compound	space group	system	method	result
Mg3FeAl9Si5	P-62m, No. 189	Al-site Cu (Cu_{Al}) (3-fold site), sublattice concentration 1/18	PBEsol	substitution energy 0.26 eV
Nb5Cr4Al	P4/mmm, No. 123	-	OFR2	density of states within about 0.4 eV of the Fermi energy 0.915 states/eV per atom